## Pb3Si5 (lead silicide) (I-42m)
r2SCAN+rVV10 results
formation energy: 0.39 eV/atom

## chalcopyrite ZnSnN2 (I-42d), at 2.5 GPa
GW (G0W0@r2SCAN) results
calculated band gap: 1.01 eV

## PtAu2Cu (Cmmm)
HISS results
calculated band gap: 0.00 eV

## GaTe (gallium telluride) (R3m)
r2SCAN+rVV10 results
remark: doubtful: it includes the strain energy of another functional's geometry
formation energy: -0.41 eV/atom
lab value: GaTe (C2/m): formation enthalpy = -78.8 kJ/mol (298 K, calorimetry)